Computed values

[rev-vdW-DF2] COOH adsorbed on Mo(321) precovered with 2.4 (Cp) per nm², 1.67 nm² cell (remark: the layer has a lower arrangement that the search missed): d(O_ads–Mo_surf), shortest = 2.20 angstrom, d(C_ads–Mo_surf), shortest = 2.10 angstrom, longest oxygen-carbon bond length in the adsorbate = 1.37 angstrom, O–H bond length in the adsorbate = 0.98 angstrom